Q: What does r²SCAN give for YSc2N (yttrium scandium nitride) (space group R-3m, no. 166)?
A: The ratio of absorption cross-section to particle volume for a small sphere suspended in water at wavelengths of 400 to 700 nm is 25 μm²/μm³ and the ratio of absorption cross-section to particle volume for a small sphere suspended in water at wavelengths of 700 to 1350 nm is 8.0 μm²/μm³.

Task: estimate the r²SCAN result for Ca2Zn5Si (calcium zinc silicide) (space group Cmcm, no. 63).
Answer: ratio of absorption cross-section to particle volume for a small sphere suspended in water at wavelengths of 400 to 700 nm 19 μm²/μm³ and ratio of absorption cross-section to particle volume for a small sphere suspended in water at wavelengths of 700 to 1350 nm 5.5 μm²/μm³

Q: What does r²SCAN give for MgPdAu intermetallic (space group Cm, no. 8)?
A: The ratio of absorption cross-section to particle volume for a small sphere suspended in water at wavelengths of 400 to 700 nm is 23 μm²/μm³ and the ratio of absorption cross-section to particle volume for a small sphere suspended in water at wavelengths of 700 to 1350 nm is 4.6 μm²/μm³.

Q: What does r²SCAN give for PdAl2 intermetallic (space group Pnma, no. 62)?
A: The ratio of absorption cross-section to particle volume for a small sphere suspended in water at wavelengths of 400 to 700 nm is 10 μm²/μm³ and the ratio of absorption cross-section to particle volume for a small sphere suspended in water at wavelengths of 700 to 1350 nm is 4.3 μm²/μm³.

Task: estimate the r²SCAN result for CoNi5 intermetallic (space group Cmmm, no. 65).
Answer: ratio of absorption cross-section to particle volume for a small sphere suspended in water at wavelengths of 400 to 700 nm 12 μm²/μm³ and ratio of absorption cross-section to particle volume for a small sphere suspended in water at wavelengths of 700 to 1350 nm 3.6 μm²/μm³

Q: What does r²SCAN give for Sc6IrAu5 intermetallic (space group Cmmm, no. 65)?
A: The ratio of absorption cross-section to particle volume for a small sphere suspended in water at wavelengths of 400 to 700 nm is 26 μm²/μm³ and the ratio of absorption cross-section to particle volume for a small sphere suspended in water at wavelengths of 700 to 1350 nm is 7.9 μm²/μm³.

Task: estimate the r²SCAN result for Hf2NbPd intermetallic (space group P4/mmm, no. 123).
Answer: ratio of absorption cross-section to particle volume for a small sphere suspended in water at wavelengths of 400 to 700 nm 18 μm²/μm³ and ratio of absorption cross-section to particle volume for a small sphere suspended in water at wavelengths of 700 to 1350 nm 4.5 μm²/μm³

Q: What does r²SCAN give for In (space group Fmmm, no. 69)?
A: The ratio of absorption cross-section to particle volume for a small sphere suspended in water at wavelengths of 400 to 700 nm is 5.3 μm²/μm³ and the ratio of absorption cross-section to particle volume for a small sphere suspended in water at wavelengths of 700 to 1350 nm is 1.1 μm²/μm³.

Q: What does r²SCAN give for Al2CGe2Sc2 (space group I4/mmm, no. 139)?
A: The ratio of absorption cross-section to particle volume for a small sphere suspended in water at wavelengths of 400 to 700 nm is 13 μm²/μm³ and the ratio of absorption cross-section to particle volume for a small sphere suspended in water at wavelengths of 700 to 1350 nm is 4.0 μm²/μm³.

Q: What does r²SCAN give for ZrAl2Si (space group Cmcm)?
A: The ratio of absorption cross-section to particle volume for a small sphere suspended in water at wavelengths of 400 to 700 nm is 9.0 μm²/μm³ and the ratio of absorption cross-section to particle volume for a small sphere suspended in water at wavelengths of 700 to 1350 nm is 2.2 μm²/μm³.

Q: What does r²SCAN give for Cu8Zn2Ga intermetallic (space group C2/m, no. 12)?
A: The ratio of absorption cross-section to particle volume for a small sphere suspended in water at wavelengths of 400 to 700 nm is 26 μm²/μm³ and the ratio of absorption cross-section to particle volume for a small sphere suspended in water at wavelengths of 700 to 1350 nm is 0.71 μm²/μm³.

Task: estimate the r²SCAN result for Ag2Au3Al intermetallic (space group Cmmm, no. 65).
Answer: ratio of absorption cross-section to particle volume for a small sphere suspended in water at wavelengths of 400 to 700 nm 24 μm²/μm³ and ratio of absorption cross-section to particle volume for a small sphere suspended in water at wavelengths of 700 to 1350 nm 1.7 μm²/μm³

Q: What does r²SCAN give for ScNb2Pt9 intermetallic (space group P4/mmm, no. 123)?
A: The ratio of absorption cross-section to particle volume for a small sphere suspended in water at wavelengths of 400 to 700 nm is 6.5 μm²/μm³ and the ratio of absorption cross-section to particle volume for a small sphere suspended in water at wavelengths of 700 to 1350 nm is 2.7 μm²/μm³.

Q: What does r²SCAN give for NiSbAs (space group P2/m)?
A: The ratio of absorption cross-section to particle volume for a small sphere suspended in water at wavelengths of 400 to 700 nm is 10 μm²/μm³ and the ratio of absorption cross-section to particle volume for a small sphere suspended in water at wavelengths of 700 to 1350 nm is 4.1 μm²/μm³.

Q: What does r²SCAN give for La2RhAl3 intermetallic (space group P63/mmc, no. 194)?
A: The ratio of absorption cross-section to particle volume for a small sphere suspended in water at wavelengths of 400 to 700 nm is 13 μm²/μm³ and the ratio of absorption cross-section to particle volume for a small sphere suspended in water at wavelengths of 700 to 1350 nm is 4.4 μm²/μm³.

Task: estimate the r²SCAN result for Ti2Pd3Ag (space group P4mm).
Answer: ratio of absorption cross-section to particle volume for a small sphere suspended in water at wavelengths of 400 to 700 nm 9.6 μm²/μm³ and ratio of absorption cross-section to particle volume for a small sphere suspended in water at wavelengths of 700 to 1350 nm 5.2 μm²/μm³